Computed values

| Compound | Symmetry | Case | Functional | Near-Fermi-level density of states (DOS, window half-width ≈ 0.4 eV) [states/eV per atom] |
|---|---|---|---|---|
| Ta4Cr3 | P6/mmm | neutral Ta vacancy (15-fold site), 28-atom cell | MS0 | 0.920 |